Calculations on N on O's site next to Ti on Hf's site in monoclinic HfO2 [P21/c] (charge 0, spin 1/2, on the O site with 3 Hf at a mean 2.08 Å, about C1 symmetry, nucleus: O with 3 Hf at 2.13 to 2.22 Å and 1 Ti at 2.29 Å, 2.89 Å from the atom with the most spin) with r²SCAN on HSE06 geometries (remark: this charge is never the stable one; in a test radical the isotropic part was over 25% off the all-electron value) yield a ¹⁷O isotropic hyperfine coupling constant of -8.76 MHz and an anisotropic ¹⁷O hyperfine coupling constant b (A∥ = a + 2b) of -3.38 MHz.